DFT results

formula & space group & functional & result \\
\hline
cubic KAc3GeTe3 & I4132, cubic & r2SCAN+rVV10 & G-modulus 25 GPa; modulus of elasticity in tension 61 GPa \\
tetragonal Zr4CN(1 0 0) surface & I41md, tetragonal & r2SCAN & surface energy 2.1 J/m2 \\
Tl10Sr9O14 & C2/m & r2SCAN & bulk modulus B 33 GPa \\
hexagonal Ga6Te5Se & P-62m, hexagonal & HSE06 & calculated minimum direct band gap 1.34 eV; calculated E_g (with SOC) 1.11 eV \\
orthorhombic TbIr2P & Pnma, orthorhombic & r2SCAN & volume per atom 16 A^3/atom \\
Ag2S2O7 & C2/c & G0W0 from r2SCAN (with r2SCAN's spin-orbit coupling added) & calculated lowest direct energy gap at the G0W0 level including spin–orbit interaction 5.64 eV; calculated G₀W₀+SOC gap difference E_g(direct) − E_g(fundamental) 0.19 eV \\
hexagonal Ni3GeTe2 & P63/mmc, hexagonal & PBEsol & G-modulus 24 GPa; modulus of elasticity in tension 63 GPa \\
rhombohedral Ta2MnCo3 & R-3m, rhombohedral & r2SCAN, from the Fermi surface & mean plasma frequency 2.84 eV \\
monoclinic BiVMoO7 & P21, monoclinic & HSE06 & calculated energy band gap 2.4 eV \\
type-I clathrate Ba4Zn3Si20 & - & r2SCAN & enthalpy of formation -0.3 eV per atom \\
hexagonal Cu3As(10-10) surface & P63/mmc, hexagonal & r2SCAN+rVV10 & surface energy 1.0 J/m2 \\
tetragonal Zr8Ge8Sb2AsTe5(0 0 1) surface & P4mm, tetragonal & RPBE & energy of hydrogen adsorption with the revised Perdew–Burke–Ernzerhof (RPBE) functional -0.26 eV \\